First-principles data

Formula & Symmetry & Theory & ΔH_f [eV atom⁻¹] \\
\hline
Co2Si2Ge & P-3m1, no. 164 & LDA & -0.44 \\